Computed values

1. Zr$_2$RuPd (Fm$\bar{3}$m): r2SCAN-L density of electronic states g(E) within roughly 0.2 eV on either side of the Fermi level 0.834 states/eV per atom, average Fermi velocity 4.280 10⁵ m/s